monoclinic Mg$_3$PoSe$_2$ (space group No. 9) | r2SCAN+rVV10 | theoretical VBM–CBM gap 2.13 eV